We ran DFT (LDA) on Ti3GaC (#166) and found that its DOS within ~0.4 eV of EF is 0.690 states/eV per atom.
When V3P (#82) is calculated with HSEsol, the DOS within ~0.4 eV of EF is 0.509 states/eV per atom.
We ran DFT (r2SCAN) on Cu substituting for Pt in PtB (R-3m) (1 in 14) and found that its DOS within ~0.4 eV of EF is 0.175 states/eV per atom.
When a neutral Sn-on-Hf antisite (14-fold site) in Hf5Sn4 (P63/mcm) (36-atom cell) is calculated with hybrid DFT (HSE06), the DOS within ~0.4 eV of EF is 0.409 states/eV per atom.
When CaIrAu (Imma) is calculated with hybrid DFT (HSE06), the DOS within ~0.4 eV of EF is 0.512 states/eV per atom.
We ran rMS-RPBEl on In(Sn) (site 1 of 4) in Sn4GeSi3 (#160) (1 out of 16) and found that its DOS within ~0.4 eV of EF is 0.197 states/eV per atom.
We ran AM05 on MgY2Sn9 (#123) and found that its DOS within ~0.4 eV of EF is 0.481 states/eV per atom.
When Ag(Mg) in MgScZnIn (#216) (1 out of 8) is calculated with DFT (r2SCAN), the DOS within ~0.4 eV of EF is 0.343 states/eV per atom.
When Li(Zn) (site 1 of 2) in Ti12AgZn3 (#123) (1 out of 6) is calculated with BEEF-vdW, the DOS within ~0.4 eV of EF is 1.416 states/eV per atom.
We ran hybrid DFT (HSE06) on vanadium incorporated on the Ti sublattice in Zr3Ti2Sb3 (#193) (1 out of 8) and found that its DOS within ~0.4 eV of EF is 0.666 states/eV per atom.
We ran r2SCAN+SOC on neutral H(i) in SrPtAl6 (#123) (32 atoms/cell) and found that its DOS within ~0.4 eV of EF is 0.260 states/eV per atom.
When Sn(Si) in Fe5Si (#65) (1 out of 6) is calculated with DFT (r2SCAN), the DOS within ~0.4 eV of EF is 0.617 states/eV per atom, the spin polarization around the Fermi energy is -25.11 %, the M_tot per cell is 70.11 μB and the maximum site-projected spin moment is 2.601 μB.
We ran BEEF-vdW on neutral Zr(In) (next to 6 In, 4 Ti and 2 Zr) in ZrTi2In5 (#139) (32 atoms/cell) and found that its DOS within ~0.4 eV of EF is 0.685 states/eV per atom.
When Au3Mg4 (#69) is calculated with r2SCAN+SOC, the DOS within ~0.4 eV of EF is 0.303 states/eV per atom.
We ran DFT-PBEsol on neutral Al(i) in Ca2IrPt3Al4 (#115) (30 atoms/cell) and found that its DOS within ~0.4 eV of EF is 0.417 states/eV per atom.
We ran DFT (r2SCAN) on neutral Ni(Co) (site 1 of 2) in FeCo2NiSe6 (#146) (30 atoms/cell) and found that its DOS within ~0.4 eV of EF is 0.577 states/eV per atom.
When neutral V(C) (next to 3 Hf and 3 Nb) in Hf2TaNb3C6 (#164) (48 atoms/cell) is calculated with hybrid DFT (HSE06), the DOS within ~0.4 eV of EF is 0.259 states/eV per atom.
When neutral Ag(Ir) (14-fold site) in Sc4Ir3Ag (#166) (32 atoms/cell) is calculated with DFT (r2SCAN), the DOS within ~0.4 eV of EF is 0.459 states/eV per atom.
We ran DFT (LDA) on TiIrCuAl6 (#99) and found that its DOS within ~0.4 eV of EF is 0.430 states/eV per atom.
We ran HSE12s on Cr3Fe3GeAs2 (#157) and found that its DOS within ~0.4 eV of EF is 0.210 states/eV per atom, its spin polarization around the Fermi energy is 75.38 % and its maximum site-projected spin moment is 4.096 μB.
When Co(Ni) in Ni3ZnSi2 (#191) (1 out of 18) is calculated with DFT-PBEsol, the DOS within ~0.4 eV of EF is 0.436 states/eV per atom.
When Rh(Co) in HfCo2B2 (#139) (Rh doping level: 25%) is calculated with DFT-PBEsol, the DOS within ~0.4 eV of EF is 0.450 states/eV per atom.
When neutral V(Ga) in TiPt2Ga (#59) (32 atoms/cell) is calculated with r2SCAN+SOC, the DOS within ~0.4 eV of EF is 0.490 states/eV per atom.
When neutral Vac(Ga) (7-fold site) in HfV6Ga6 (#71) (26 atoms/cell) is calculated with BEEF-vdW, the DOS within ~0.4 eV of EF is 0.865 states/eV per atom.
When Ca3Pd2Ag (P4/mmm) is calculated with r2SCAN+SOC, the DOS within ~0.4 eV of EF is 0.380 states/eV per atom.
We ran rev-vdW-DF2 on Au2SbF8 (C2/m) and found that its DOS within ~0.4 eV of EF is 0.087 states/eV per atom.
We ran rVV10 on neutral V(Pt) (site 4 of 5) in Pt5S4Se5Te (#156) (45 atoms/cell) and found that its DOS within ~0.4 eV of EF is 0.370 states/eV per atom.
When neutral V(Ir) in ZrIrCo4 (#216) (24 atoms/cell) is calculated with DFT (r2SCAN), the DOS within ~0.4 eV of EF is 0.906 states/eV per atom, the spin polarization around the Fermi energy is -54.12 %, the M_tot per cell is 26.09 μB and the maximum site-projected spin moment is 1.834 μB.
We ran HSE12s on NbMo3S4Se4 (Pmm2) and found that its DOS within ~0.4 eV of EF is 0.269 states/eV per atom.
We ran DFT-PBEsol on La2Pd3CuAl4 (P-4m2) and found that its DOS within ~0.4 eV of EF is 0.719 states/eV per atom.
When a neutral Pt-on-Pd antisite in PtPdAgGa (P4mm) (32-atom cell) is calculated with hybrid DFT (HSE06), the DOS within ~0.4 eV of EF is 0.204 states/eV per atom.
When BaAgZn2 (R-3m) is calculated with DFT-PBEsol, the DOS within ~0.4 eV of EF is 0.663 states/eV per atom.